First-principles data

HSE06 + SOC run on tetragonal C₁₀H₈CdN₂O₄S (space group P-42₁m), hole carriers finished: thermopower S with 1e+18 carriers/cm³ at 600 K = 695 μV/K, thermopower S with 1e+19 carriers/cm³ at 600 K = 496 μV/K, thermopower S with 1e+20 carriers/cm³ at 600 K = 299 μV/K, thermopower S with 1e+21 carriers/cm³ at 600 K = 111 μV/K
r2SCAN + SOC run on monoclinic CdZn₂S₃ (space group Cc), hole carriers finished: thermopower S with 1e+18 carriers/cm³ at 600 K = 691 μV/K, thermopower S with 1e+19 carriers/cm³ at 600 K = 493 μV/K, thermopower S with 1e+20 carriers/cm³ at 600 K = 298 μV/K, thermopower S with 1e+21 carriers/cm³ at 600 K = 123 μV/K